Task: estimate the optB88-vdW//rev-vdW-DF2 result for TiCpCl adsorbed on Si/Ti-terminated C54-TiSi2(131) (axes a < b < c) (remark: the same calculation in rev-vdW-DF2 missed its lab check).
Answer: ΔE_form (ref. Ti(s), CH₄(g), HCl(g), H₂(g)) 0.51 eV

Q: What does rev-vdW-DF2 give for single-layer SnSe₂ stacked on polar single-layer Al₂Se₃ with the α-In₂Se₃ structure (1×1 on 1×1 cells, the polar layer strained to fit, the polar layer's dipole away from SnSe2, which lies on its sixfold side) (remark: not checked against measurements)?
A: The energy of the valence band top measured from the vacuum level above is -6.167 eV and the conduction band minimum relative to the top vacuum level is -5.440 eV.

Task: estimate the r2SCAN+rVV10 result for a single Fe adatom at a B step (with a triangular microfacet) of Ag(111) (remark: this method missed its lab check on barriers).
Answer: diffusion barrier for hops on the terrace above the step 0.064 eV, activation energy for adatom hopping along the foot of the step 0.401 eV, interlayer hopping barrier Ea, upper step edge → lower terrace 0.506 eV, ES barrier for descent by hopping, E_saddle(step) − E_saddle(terrace) 0.464 eV, Eex for descent of the step (from the upper edge) 0.099 eV and EES (exchange), descent saddle relative to terrace saddle 0.057 eV

Q: What does transition-state theory with Eckart tunneling on ωB97M-V//ωB97X-D3(BJ) give for the gas-phase oxidative addition WCp2 + NH3 → WH(NH2)Cp2 (remark: this method missed its lab check on rates; needs a change of spin, so may be far slower; another path, which needs no crossing of spins, may set the rate; may be far slower at low pressure; strong spin-orbit coupling is left out)?
A: The log10 k_HPL (singlet pathway, T = 100 °C, k in cm³/molecule/s) is -19.5, the log10 k_HPL (singlet pathway, T = 200 °C, k in cm³/molecule/s) is -18.3, the log10 k_HPL (singlet pathway, T = 300 °C, k in cm³/molecule/s) is -17.4 and the log10 k_HPL (singlet pathway, T = 400 °C, k in cm³/molecule/s) is -16.8.

Q: What does RPBE on r2SCAN+rVV10 geometries give for a zero-bias junction of w-Ga₀.₆₇Sc₀.₃₃N(0001) with Si-terminated NiSi₂(111) on both sides (8 cation planes thick, ordered alloy with zigzag chains of the rarer cation, fluorite-type NiSi2 strained to fit the film, abrupt single-domain model) (remark: not checked against measurements)?
A: The out-of-plane E-field in the film (negative if depolarizing) is -0.4 MV/cm.

Q: What does rev-vdW-DF2 give for Al(hfac)(CH3)2 adsorbed on Al/Cu-terminated θ-CuAl2(101) (hfac: hexafluoroacetylacetonate) (remark: this method missed its lab check; some starts fell apart, so it may be short-lived)?
A: The surface binding energy of the adsorbate, Eb (negative if bound) is -1.76 eV and the formation energy with Al(s), CH₄(g), H₂O(g), HF(g) and H₂(g) as reference species is 7.40 eV.

Q: What does HSE06 give for nitrogen on the oxygen site with added fluorine near the interface of a-HfO₂ on a-In₂O₃ (0.6 Å into the amorphous In2O3 from interface 1) (remark: one site in one model; its depth differs with its charge)?
A: The total spin moment in charge state -1 is 1 Bohr magnetons and the max. Hirshfeld spin per atom (N, q = -1) is 0.82 Bohr magnetons.

Task: estimate the ωB97X-D3(BJ) result for gaseous Mn(CF3)(CO)5⁺ (doublet, cation of: pentacarbonyl(trifluoromethyl)manganese).
Answer: Hirshfeld partial charge on manganese 0.06 e, net charge on the trifluoromethyl ligand from Hirshfeld population analysis -0.11 e, algebraically smallest Hirshfeld charge of an individual carbon monoxide ligand 0.20 e, highest Hirshfeld charge on any carbonyl ligand 0.23 e, Hirshfeld spin on Mn 0.97 and Hirshfeld spin population on the CF3 ligand -0.02

Q: What does ωB97M-V//ωB97X-D3(BJ) give for the product complex (PC) for MoH₂Cl₂ + H₂ → MoH₃Cl + HCl (protolysis, gas phase) (triplet) (remark: not checked against measurements)?
A: The relative enthalpy at 298 K (vs. separated reactants) is 99.6 kJ/mol.

Task: estimate the HSE06 result for Ir on the Al site in α-Al₂O₃ (charge +1, spin 1/2, about C3 symmetry, nucleus: Al with 6 O at 1.81 to 2.07 Å, 2.72 Å from the atom with the most spin) (remark: the isotropic part lacks core polarization).
Answer: isotropic hyperfine parameter a for ²⁷Al 4.88 MHz and b(²⁷Al) = (A∥ − A_iso)/2 1.12 MHz

Q: What does r2SCAN give for Cr substituting for Ga at an a-type threading edge dislocation (TED) in GaN (P6₃mc, hexagonal) (Burgers vector 1/3⟨11-20⟩, line along [0001], glide plane (1-100), core structure: 8 ring, one defect per 10.4 Å of line) (remark: this method missed its lab check in Si; the clean core has a lower form, which was corrected for)?
A: The segregation energy to the dislocation with EF at VBM + 0.5 eV, sign chosen so that positive means attraction is 0.87 eV and the segregation energy to the dislocation with EF at VBM + 2.03 eV, sign chosen so that positive means attraction is 1.50 eV.

Q: What does r2SCAN on HSE06 geometries give for the Y-Y pair (Y_La–Y_La) in A-La₂O₃ (charge +1, spin 1/2, about Cs symmetry, nucleus: O with 1 O at 2.36 Å, 2 Y at 2.56 Å and 4 La at 2.64 to 3.08 Å, with the most spin) (remark: in a test radical the isotropic part was over 25% off the all-electron value)?
A: The isotropic ¹⁷O hyperfine constant A_iso is -85.3 MHz and the ¹⁷O anisotropic hfi parameter (A∥ − a)/2 is -86.0 MHz.

Task: estimate the HSE06-D3(BJ)//r2SCAN+rVV10 result for the reaction Ga(CH3)2* + H* → GaCH3* + CH4(g) (elimination from an adsorbed fragment; the group's CH3 leaves with the other site's H, and its Ga atom bonds to that site) at two bonded surface atoms (Si-Ga(CH3)2 and Si-H) on otherwise H-terminated Si(110) (1.25 nm² cell) (remark: its k-points omit Γ, so the gap may be too wide).
Answer: E_LUMO of the reacted slab vs. vacuum (any gas-phase product removed) -2.68 eV

Q: What does harmonic transition-state theory on RPBE//rev-vdW-DF2 give for the reaction OCCHCO* → CHCO* + CO* on Rh(100)?
A: The log10(kf/s⁻¹) at 200 °C is 13.0, the log10(kf/s⁻¹) at 300 °C is 13.1, the log10(kf/s⁻¹) at 400 °C is 13.1 and the log10 of the reverse rate coefficient in s⁻¹ per surface site at 300 °C, for unit coverages of the reacting species is 0.9.

Q: What does rev-vdW-DF2//r2SCAN+rVV10 give for the ligand transfer F* + CCl4 → Cl* + CFCl3, which hands Cl to a top Al atom (originally bonded to 4 F and 2 O) on amorphous AlOF (1.39 nm² cell) (remark: not checked against measurements; includes a rearrangement after desorption; one site of one small amorphous model; the starting site has a lower form)?
A: The product desorption energy is -0.57 eV.

Task: estimate the PBEsol on HSE06 geometries result for Ta on Ga's site in zinc-blende GaAs (F-43m) (charge +1, spin 1/2, about D2d symmetry, nucleus: Ga with 4 As at 2.45 Å, 8.02 Å from the atom with the most spin, mean of 8 alike).
Answer: atomic spin population (Voronoi partitioning) 0.002 electrons

Task: estimate the result of a mean-field microkinetic model on optB88-vdW//rev-vdW-DF2 (worse than guessing on published processes) for Ni growth on Ni(111) by thermal ALD, half-cycle A: Ni(CH₂CHCH₂)₂, half-cycle B: O₂ (doses: 10 Pa for 2 s then 100 Pa for 10 s, with 5 s purges) (remark: this model missed its lab check; the growth of metal is probably false, as such processes give oxides; the model has no sink for the precursor's carbon, so any that stays limits growth; saturation is unsure, as dense layers rebuild the surface; unlimited, CVD-like growth from an endless supply of gas, with solid C favoured).
Answer: net Ni growth per cycle at 300 °C 19 atoms/nm² and net Ni growth per cycle at 400 °C 80 atoms/nm²

Q: What does r2SCAN molecular dynamics give for the recoil ejection of Cu from the surface of surface obtained by adding 6.1 F atoms per nm² to bare Cu(111) (kick along the outward normal to the Cu atom, which has 9 Cu-Cu and 1 Cu-F bonds to the surface and lies 1.44 Å below the highest atom, 0.66 nm² cell at 0 K, one trajectory after a recoil of 5.739 eV) (remark: may be off, as the trajectory didn't conserve energy well)?
A: The potential energy gained by the system at time 14.01 fs is 0.65 eV, the potential energy gained by the system at time 25.89 fs is 0.97 eV, the potential energy gained by the system at time 41.42 fs is 1.79 eV, the potential energy gained by the system at time 58.59 fs is 2.91 eV, the potential energy gained by the system at time 74.61 fs is 3.53 eV and the potential energy gained by the system at time 97.49 fs is 3.94 eV.

Q: What does r2SCAN+rVV10 give for Cd-substituted wurtzite ZnO (8.33% cation-site substitution) ((0001) film at +3% biaxial strain, one quasi-random Zn44Cd4O48 cell) (remark: this method missed its lab check)?
A: The εxx^∞ (x ⊥ c) is 4.65 and the ε∞,∥ is 4.57.

Q: What does harmonic transition-state theory on r2SCAN+rVV10//rev-vdW-DF2 give for the reaction Sc(Me-amd)2* + H* → Sc(Me-amd)* + HMe-amd* on Sc/Si-terminated ScSi(010) (axes c < a < b) (HMe-amd: N,N'-dimethylacetamidine, Me-amd: N,N'-dimethylacetamidinate) (remark: the same calculation in rev-vdW-DF2 missed its lab check on barriers; the saddle is only one stage's, and another may be higher; DFT didn't follow the whole path)?
A: The log10 of the forward rate constant in s⁻¹ at 200 °C, per site at unit coverages is -19.7, the log10 of the forward rate constant in s⁻¹ at 300 °C, per site at unit coverages is -14.0, the log10 of the forward rate constant in s⁻¹ at 400 °C, per site at unit coverages is -10.0 and the log10 of the reverse rate coefficient in s⁻¹ per surface site at 300 °C, for unit coverages of the reacting species is 9.3.

Task: estimate the HSE06 result for the Ti-C pair (Ti_Si–C_Si) in β-Si₃N₄ (P6₃/m, hexagonal) (charge +1, spin 1/2, about C1 symmetry, nucleus: N with 3 Si at 1.73 Å, 2.8 Å from the atom with the most spin).
Answer: integrated p spin density inside the atomic PAW sphere 0.013 electrons

Q: What does PBEsol give for the band of the antisymmetric Hf-Cl stretch of Cl bonded to Hf (mixed with the torsion of OH bonded to Si; one mode per cell) at the reacting site before the step O-HfCl3* + H2 → O-HfHCl2* + HCl (earlier: HfCl4 binds at O-H and loses Cl as HCl) on alpha-cristobalite SiO₂ (101) surface carrying 4.9 × 10¹⁴ single silanols/cm² (1.6 nm² cell) (remark: not checked against measurements; less sure, as it couples to atoms that were held)?
A: The integrated IR absorption intensity per cell, polarised along the surface normal is 13 km/mol.

Q: What does harmonic transition-state theory on rev-vdW-DF2 give for the reaction MoO2Br2* → MoOBr2* + O* on Si-terminated Mo3Si(110) precovered with 7.4 Cl per nm² (1.35 nm² cell) (remark: this method missed its lab check on clean surfaces' barriers; the layer rearranges into a higher form than its reference, and a lower one may exist; the saddle has no imaginary mode on a rigid slab; may be too fast, as any rise to the separated fragments isn't counted)?
A: The log10(kf/s⁻¹) at 200 °C is 5.2, the log10(kf/s⁻¹) at 300 °C is 6.3 and the log10(kf/s⁻¹) at 400 °C is 7.1.

Task: estimate the binary-encounter-Bethe (BEB) theory on G0W0 levels//ωB97X-D3(BJ) result for gaseous PtOBr (name: bromooxoplatinum) (remark: not checked against measurements; a ground state's spin is unsure; spin-contaminated).
Answer: total EI cross section (100 eV) 11.1 Å², total EI cross section (200 eV) 9.02 Å², total EI cross section (500 eV) 5.41 Å² and total EI cross section (1000 eV) 3.30 Å²